First-principles data

GaAl4B6 in R-3m, spin-orbit: if heavy
functional: r²SCAN
phonon-limited resistivity at 300 K along the most conductive direction (r2SCAN, with any spin-orbit correction): 6.45 micro-ohm cm
maximum-to-minimum directional resistivity ratio from r2SCAN with any spin-orbit coupling correction: 1.97
r2SCAN Ziman electron-phonon resistivity at 77 K, SOC-corrected where applicable: 0.90 micro-ohm cm
phonon-limited TCR at 300 K (r2SCAN, including any SOC correction): 0.430 % per K
Drude relaxation time at 300 K (r2SCAN, with any spin-orbit correction): 8.3 fs
ħω_p (r2SCAN, incl. any SOC correction): 8.74 eV

CaLuHf2N4 in P2/m, no. 10
functional: r2SCAN, from the optical spectrum
intraband plasma frequency: 5.03 eV

NaAlSn4Ge in P1, temperature: 900, bands: hse06, carriers: holes, doping: 19
functional: phonons at Γ and the response to a field (r2SCAN+rVV10)
εs (AMSET input): 18.7
effective polar optical phonon energy: 13 meV

Ir4Ga3Al in P4/mmm, (110) surface
functional: r²SCAN
surface energy γ: 1.4 J/m2

BaAg2GeS4 in I-42m, (101) surface
functional: r²SCAN
surface energy γ: 0.5 J/m2

Y2Ge2O7 in C2/m
functional: r2SCAN+rVV10
mass per unit volume: 4.70 g cm⁻³
energy relative to competing phases: 54 meV atom⁻¹
cohesive energy per atom: 6.22 eV per atom

MoRe3CN in P3m1, no. 156
functional: Meep, on r2SCAN
WGP ER (λ = 365 nm): 51.2 dB
wire-grid transmittance T at λ = 365 nm: 57 %

Cs2Cd5Sb4 in Cmcm, no. 63, temperature: 300
functional: Boltzmann equation in PET-MAD, on a structure that the potential relaxed and DFT didn't
mode-averaged relative phonon linewidth ⟨Γ/ω⟩ (MLFF + BTE, 300 K): 6.10 %
MLIP-BTE fraction of phonon thermal conductivity arising from intermode tunneling at 300 K: 27.24 %
fractional four-phonon scattering rate Γ4/Γ_tot of heat-carrying phonons at 300 K from the Boltzmann transport equation (BTE) using an ML interatomic potential: 18.6 %
phonon MFP at 50% of cumulative κL at 300 K from the Boltzmann transport equation with an MLIP: 18.5 nm